PBEsol+DMFT at 600 K with a fixed double counting run on CoPdSb (P4/nmm) finished: smaller of the magnetic-ion shares of the valence and conduction band edge states in DMFT, taken as 0 when no gap exists or a wide band sets it = 0.00 %